(0001) surface of wurtzite (P63mc) GaN, with water at a chemical potential of -1.5 eV from a free molecule's energy at 0 K, lowest termination found, mean of both sides, with OH⁻ added on the polarization's positive face and H⁺ added on its negative one
functional: r2SCAN+rVV10
remark: not checked against measurements
water uptake per unit area: 4.3 H2O per nm²